Computed values

| formula | symmetry | theory | net spin moment [μB per atom] |
|---|---|---|---|
| hexagonal Pd2Bi3 | #194 | DFT (r2SCAN) | 0.00 |